At the r²SCAN shifted to the HSE06 gap level, Ba3ZnOs2O9 (P63/mmc) shows a refractive index n (λ → ∞) of 2.35, an optical permittivity ε_opt of 5.53, a n(589 nm) of 2.57, a long-wavelength birefringence of 0.354, a double refraction for 589 nm light of 0.593 and a direct absorption edge (α = 1 μm⁻¹) of 2.57 eV.
According to r²SCAN+rVV10, Nb3ICl7 (P3m1) has a Nb–Cl nearest-neighbor distance of 2.44 angstrom and a Nb–I nearest-neighbor distance of 2.74 angstrom.